We ran r2SCAN on Ni6CuNb (Cmmm, #65) (-1% (001) biaxial strain) and found that its longest Nb bond length in the first coordination shell is 2.576 Å and its strain perpendicular to the (001) plane is 0.947 %. When VCa2AsO7 (Cm, #8) (uniaxial [100] strain of -0.5%) is calculated with HSE06, the theoretical band gap Eg is 5.3 eV. When L12 Ni3Mn (Pm-3m, #221) is calculated with MACE-MPA-0 (machine-learned potential) (remark: without LO-TO splitting), the highest phonon wavenumber at q = 0 (without LO–TO splitting) is 264 cm⁻¹. When AlPtHf (P6_3/mmc, #194) is calculated with SevenNet-0 (machine-learned potential), the Voigt–Reuss–Hill shear modulus is 31.21 GPa, the Young's modulus (Voigt–Reuss–Hill average) is 87.87 GPa, the C11 is 244.7 GPa, the C12 is 179.9 GPa, the C13 is 132.4 GPa and the C33 is 150.3 GPa. When RuMoNbC (P-6m2, #187) is calculated with PBEsol, the lowest ω_opt(Γ) (< 0 if imaginary) is 58.36 cm⁻¹, the phonon-limited basal-plane resistivity at 300 K is 30.26 micro-ohm cm, the 300 K lattice-scattering resistivity along c is 52.72 micro-ohm cm, the electron-phonon coupling strength λ is 0.689 and the electronic mean free path ℓ at 300 K is 2.921 nm. We ran rev-vdW-DF2 on Au2InSb (Pm, #6) (uniaxial [010] strain of -0.75%) and found that its electronic DOS in a window of about ±0.2 eV centered on the Fermi energy is 0.408 states/eV per atom, its ⟨vF⟩ is 8.702 10⁵ m/s, its strain energy per atom is 0.152 meV atom⁻¹ and its uniaxial tensile stress (negative in compression) is -0.289 GPa. When CuPdHfGe2 (I-4m2, #119) is calculated with PBEsol, the compression modulus is 153 GPa. When ZnInScSe3 (Cmcm, #63) is calculated with PBEsol, the atomic volume is 23 Å3/atom. We ran HSE06 on ZrFe4Au (F-43m) and found that its electronic DOS in a window of about ±0.2 eV centered on the Fermi energy is 0.526 states/eV per atom, its spin polarization near EF is -7.49 % and its maximum spin magnetic moment on a single atom is 3.009 μ_B. We ran PBEsol on C15 Ir2La (constrained to the NdIr2 lattice) (remark: without LO-TO splitting) and found that its highest phonon wavenumber at q = 0 (without LO–TO splitting) is 225 cm⁻¹. We ran PBEsol on CaBaF4 (Cmc2_1, #36) and found that its atomic volume is 17 Å3/atom. When CdMg7S5Se3 (P3m1) is calculated with r2SCAN, the formation enthalpy is -1.5 eV per atom.